When the reaction CH3CH(CH3)OH* → CH3C(CH3)OH* + H* on Rh(111) precovered with 9.9 F per nm² (1.01 nm² cell) is calculated with harmonic transition-state theory on RPBE//rev-vdW-DF2 (remark: the barrier may be too high, as the path starts above the reactants' lowest state; only an estimate, as no saddle converged; may be too fast, as any rise to the separated fragments isn't counted), the log10 of the rate constant of the forward reaction in s⁻¹ at 200 °C is -1.2, the log10 of the rate constant of the forward reaction in s⁻¹ at 300 °C is 1.3 and the log10 of the rate constant of the forward reaction in s⁻¹ at 400 °C is 3.0.
We ran harmonic transition-state theory on optB88-vdW//rev-vdW-DF2 on the reaction Ir(CH2CHCHCH2)(Cp)* → Ir(Cp)* + CH2CHCHCH2* on Ir(211) precovered with 7.7 O per nm² (surface cell area 1.82 nm²) (remark: the same calculation in rev-vdW-DF2 missed its lab check on clean surfaces' barriers; may be too fast, as any rise to the separated fragments isn't counted) and found that its log10 of the rate constant of the forward reaction in s⁻¹ at 200 °C is 4.8, its log10 of the rate constant of the forward reaction in s⁻¹ at 300 °C is 6.2, its log10 of the rate constant of the forward reaction in s⁻¹ at 400 °C is 7.2 and its log10 of the reactive sticking probability at 300 °C, assuming no blocking by the layer is 0.0.
When the reaction CH3CH(CH3)NCCH3* → CH3C(CH3)NCCH3* + H* on Al-terminated Ni2Al3(10-11) is calculated with harmonic transition-state theory on rev-vdW-DF2 (remark: this method missed its lab check on barriers), the log10 of the rate constant of the forward reaction in s⁻¹ at 200 °C is 2.2, the log10 of the rate constant of the forward reaction in s⁻¹ at 300 °C is 4.1, the log10 of the rate constant of the forward reaction in s⁻¹ at 400 °C is 5.5 and the lg(k_rev/s⁻¹) at 300 °C, site-normalised, unit coverages is 5.8.
We ran harmonic transition-state theory on RPBE//rev-vdW-DF2 on the reaction Co(EtCp)* → Co(cyclo[C(CHCH3)CHCHCHCH])* + H* on Co/Si-terminated CoSi2(110) and found that its log10 of the rate constant of the forward reaction in s⁻¹ at 200 °C is 1.8, its log10 of the rate constant of the forward reaction in s⁻¹ at 300 °C is 3.7 and its log10 of the rate constant of the forward reaction in s⁻¹ at 400 °C is 5.0.